Computed values

rev-vdW-DF2 gives WHfMo2S8 (P-6m2, #187) a D(E) averaged from about 0.4 eV below to about 0.4 eV above EF of 0.115 states/eV per atom.
DFT (r2SCAN) gives Ta5NbN6 (R3, #146) a D(E) averaged from about 0.4 eV below to about 0.4 eV above EF of 0.222 states/eV per atom.
optB88-vdW predicts that MoSn4S10 (P-3m1, #164) (pressure: 6 GPa) (remark: doubtful: the average over energy may be far from the value at the Fermi level itself, and can even change the other way) has a D(E) averaged from about 0.4 eV below to about 0.4 eV above EF of 0.195 states/eV per atom.
revTPSS gives HfNbTi2O8 (Pm) (+3.6% shear strain between [100] and [010]) (remark: doubtful) a D(E) averaged from about 0.4 eV below to about 0.4 eV above EF of 0.312 states/eV per atom and a spin polarization near EF of 43.54 %.
PBE+rVV10L gives CrGa4 (Im-3m, #229) a D(E) averaged from about 0.4 eV below to about 0.4 eV above EF of 0.143 states/eV per atom.
DFT-PBEsol predicts that Ti2NbN3 (C2/m, #12) (biaxial ε∥ = -1%, (001) plane) has a D(E) averaged from about 0.4 eV below to about 0.4 eV above EF of 0.431 states/eV per atom, a total energy per atom referenced to zero strain of 3.239 meV per atom and a direction-averaged in-plane stress σip (positive for tension) of -5.252 GPa.
DFT (LDA) predicts that Mo3ReS8 (P-6m2, #187) (pressure: 1.5 GPa) has a D(E) averaged from about 0.4 eV below to about 0.4 eV above EF of 0.253 states/eV per atom.
optB88-vdW gives Ge4S5TeSe2 (Cm, #8) a D(E) averaged from about 0.4 eV below to about 0.4 eV above EF of 0.349 states/eV per atom.
DFT (r2SCAN) predicts that Tl2Pb2FeO6 (I4/mmm, #139) has a D(E) averaged from about 0.4 eV below to about 0.4 eV above EF of 0.285 states/eV per atom, a spin polarization near EF of -0.23 % and a max. atomic spin moment ms of 2.981 Bohr magnetons.
DFT (r2SCAN) predicts that ZrVMnOs (F-43m, #216) has a D(E) averaged from about 0.4 eV below to about 0.4 eV above EF of 0.359 states/eV per atom.
DFT (r2SCAN) predicts that Ta3Nb3CN5 (P4mm, #99) has a D(E) averaged from about 0.4 eV below to about 0.4 eV above EF of 0.385 states/eV per atom.
DFT-PBEsol gives Sn4SSeTe6 (P3m1, #156) a D(E) averaged from about 0.4 eV below to about 0.4 eV above EF of 0.548 states/eV per atom.
PBE+D3(BJ) predicts that NbRe3S4Se4 (Pm) has a D(E) averaged from about 0.4 eV below to about 0.4 eV above EF of 0.214 states/eV per atom.
DFT (r2SCAN) predicts that Sn5Si6 (C2/c, #15) (pressure: 6 GPa) has a D(E) averaged from about 0.4 eV below to about 0.4 eV above EF of 0.413 states/eV per atom.
DFT-PBEsol gives RuRhCo2Al4 (Pmm2, #25) (+1% axial strain in the [001] direction) a D(E) averaged from about 0.4 eV below to about 0.4 eV above EF of 0.403 states/eV per atom, a total energy per atom referenced to zero strain of 1.113 meV per atom and a longitudinal stress in uniaxial tension (+) or compression (−) of 3.111 GPa.
DFT (r2SCAN) predicts that HfMo2N3 (P-6m2, #187) (biaxial ε∥ = +1.2%, (0001) plane) has a D(E) averaged from about 0.4 eV below to about 0.4 eV above EF of 0.411 states/eV per atom, a total energy per atom referenced to zero strain of 5.110 meV per atom and a direction-averaged in-plane stress σip (positive for tension) of 6.145 GPa.